## orthorhombic ordered Ga0.75Al0.25Sb in Amm2, uniaxial strain ε = +1.2% along [001]
DFT (LDA) results
minimum optical phonon frequency ω_min at the Γ point (imaginary modes negative): 40.54 cm⁻¹

## beta-HgS in F-43m
hybrid DFT (HSE06) results
frequency of the highest optical mode at Γ in the computed cell: 277.8 cm⁻¹

## Mo2S2SeTe in P1
r2SCAN+D3(BJ) results
cell parameter a: 3.293 angstrom
b-axis lattice constant: 5.690 angstrom
c lattice constant: 6.729 angstrom
mass per unit volume: 6.347 g/cm3
average nearest-neighbor distance: 2.478 angstrom
avg. distance from Mo to its 6 NNs: 2.515 angstrom

## KInGe2O6 in C2/c
DFT (r2SCAN) results
avg. distance from Ge to its 4 NNs: 1.759 angstrom